{"compound": "a-InGaZnO4 cooled at a rate of 270 × 10¹² K/s", "system": "10 non-hydroxyl O atoms (those within 4 Å of the defect) at interstitial H (charge -1; as a hydroxyl; nearest metals In at 2.4 Å, In at 2.6 Å, Zn at 2.6 Å, Zn at 2.8 Å and Ga at 2.9 Å)", "method": "r²SCAN", "remark": "not checked against measurements; a learned potential made the glass; it may ionize in a larger cell; metals trap two of the electrons, and in HSE06 such forms are almost never as stable as charge +1; includes a lasting rearrangement of the glass; without the cell's charged background, about 0.2 eV higher per unit of positive charge", "mean initial-state ΔEB(O 1s) relative to the same atoms with no defect [eV]": -0.01}
{"compound": "single Ir adatom at an A step (with a square microfacet) of fcc Co(111)", "method": "transition-state theory on RPBE", "remark": "the same calculation in r2SCAN+rVV10 missed its lab check on barriers", "step-edge diffusion hop rate per path along the lower side of the step at 25 °C [s⁻¹]": 230000, "step-edge diffusion hop rate per path along the lower side of the step at 100 °C [s⁻¹]": 5.9e+06, "step-edge diffusion hop rate per path along the lower side of the step at 250 °C [s⁻¹]": 2.4e+08, "step-edge diffusion hop rate per path along the lower side of the step at 400 °C [s⁻¹]": 1.9e+09}